First-principles data

Sr5Ge5Si2 (space group C2/m) by DFT (r2SCAN) → energy of formation -0.52 eV/atom
orthorhombic Ba5RhAu2O (space group Cmc2_1) by DFT (r2SCAN) → states at Fermi level with spin-orbit coupling 0.55 per eV per atom